Simulation summary

rhombohedral UCaO₄ was studied in DFT (PBEsol), where its calculated VBM–CBM gap equals 2.3 eV.
Na₂SrSe₂ [P3̄m1] (biaxial ε_∥ = +2%, (112̄0) plane) was studied in PBEsol+D3(BJ), where its harmonic mean of the directional hole effective masses equals 0.587 m₀, its strain-induced change in total energy equals 4.070 meV/atom and its ⟨σ_∥⟩ (tension positive) equals 1.281 GPa.